SevenNet-0 (machine-learned potential) run on B4AlNAs4 (space group R3m) finished: elastic stiffness coefficient c44 = 49.91 GPa, νH = 0.310, isotropic aggregate VP = 6.627 km s⁻¹, shear sound speed (polycrystalline) = 3.480 km s⁻¹, Debye temperature from elastic constants = 488.4 K
GFN1-xTB (tight binding) run on NbTi3C4 (space group R-3m, no. 166) (remark: without LO-TO splitting) finished: highest Γ-point phonon frequency = 621 cm-1
PBE+D3(BJ) run on Ag3Cu3Sn2 (space group Pm), -1% biaxial strain in the (001) plane finished: electronic density of states near the Fermi level (within about 0.2 eV) = 0.249 states/eV per atom
LDA run on bunsenite (NiO), -1.5% (001) biaxial strain (remark: not the ground state; doubtful) finished: strain energy = 2.329 meV/atom, mean biaxial stress (tension positive) = -5.908 GPa
PBEsol run on Mn3Ru3In2C2 (space group P4mm, no. 99) finished: electronic density of states near the Fermi level (within about 0.2 eV) = 0.608 states/eV per atom, degree of spin polarisation around EF = -25.21 %, highest spin moment of any atom = 2.293 μB, energy relative to the ordered P-4m2 structure = 2.405 meV/atom
r²SCAN run on ZrGe2O6 (space group C222, no. 21) finished: ΔEf = -2.30 eV per atom
PBE run on Ga2LuAlO6 (space group R3, no. 146), uniaxial strain ∥ [0001]: -1% finished: a-axis length = 5.196 Å, c-axis length = 13.45 Å, density = 6.931 g/cm^3, average distance from each atom to its closest neighbor = 1.957 Å, shortest bond length from Lu to its first coordination sphere = 2.146 Å, longest center-to-vertex distance in the Lu coordination polyhedron = 2.354 Å
PET-OMat-S (machine-learned potential) run on LaCoAgSi2 (space group I-4m2, no. 119) finished: minimum optical phonon frequency ω_min at the Γ point (imaginary modes negative) = 113.1 cm-1
PBE run on Ta2NbCrN4 (space group P3m1, no. 156) (remark: doubtful) finished: a-axis length = 3.194 Å, c-axis length = 11.28 Å, density = 9.377 g/cm^3, average distance from each atom to its closest neighbor = 1.957 Å, shortest bond length from N to its first coordination sphere = 1.845 Å, longest center-to-vertex distance in the N coordination polyhedron = 2.178 Å
HSEsol run on Al8As5Sb3 (space group Cm) finished: theoretical minimum vertical band gap = 1.340 eV
PBEsol run on Cd3SeTe2 (space group Imm2), +1.2% shear strain between [010] and [100] finished: harmonic mean of the directional hole effective masses = 0.130 m0, strain energy = 0.112 meV/atom, stress in shear = 0.107 GPa
HSE06@PBE run on PbSi9 (space group I-4, no. 82) finished: theoretical electronic band gap = 1.03 eV
r²SCAN run on Ga6P5As (space group P3m1, no. 156), strained +4.5% in shear between [0001] and [1-100] finished: average distance from each atom to its closest neighbor = 2.362 Å, shortest bond length from Ga to its first coordination sphere = 2.355 Å, longest center-to-vertex distance in the Ga coordination polyhedron = 2.454 Å
PBE run on InNO4 (space group P3221, no. 154) finished: volume = 10.4 Å³/atom
revTPSS run on GeSi9 (space group I-4m2, no. 119) (remark: doubtful: it includes the strain energy of another functional's geometry) finished: ΔEf = 0.01 eV per atom
MACE-MPA-0 (machine-learned potential) run on ScNbGe2 (space group Pmn21, no. 31), -0.75% (100) biaxial strain finished: volume = 17.6 Å³/atom